Simulation summary

Crystal  Space group  System  Functional  Result
Ti$_{3}$Nb$_{2}$Cr$_{2}$  C2/m, #12  in the unit cell of Ti$_{3}$Nb$_{2}$Mo$_{2}$  DFT-PBEsol  density of states within about 0.2 eV of the Fermi level 1.446 states/eV per atom
TiNi$_{4}$Au  F$\bar{4}$3m, #216  P = 7.5 GPa  DFT-PBEsol  density of states within about 0.2 eV of the Fermi level 0.619 states/eV per atom
LaOs$_{2}$Ge$_{2}$  I4/mmm, #139  in the unit cell of PuOs$_{2}$Ge$_{2}$  DFT (LDA)  density of states within about 0.2 eV of the Fermi level 0.503 states/eV per atom
W3Mo4  Fmm2  -  DFT (r2SCAN)  density of states within about 0.2 eV of the Fermi level 0.520 states/eV per atom
ε-Ti$_{2}$N  -  shear strain of +1.5% between the [110] and [001] directions  DFT-PBEsol  density of states within about 0.2 eV of the Fermi level 0.477 states/eV per atom; energy relative to the unstrained cell 1.267 meV/atom; shear stress 2.239 GPa
ordered Ge$_{0.8}$Si$_{0.2}$C  Cm, #8  -  DFT-PBEsol  density of states within about 0.2 eV of the Fermi level 0.123 states/eV per atom
GdNiO2  P4/mmm  -  DFT (r2SCAN)  density of states within about 0.2 eV of the Fermi level 0.119 states/eV per atom; spin polarisation near the Fermi level 71.89 %; shear modulus (Hill average) 78.02 GPa; Young's modulus (Hill average) 203.2 GPa; elastic constant C11 372.5 GPa; elastic constant C12 146.6 GPa
CuAg5Sn2  Pm  -1% uniaxial strain along [001]  DFT (r2SCAN)  density of states within about 0.2 eV of the Fermi level 0.257 states/eV per atom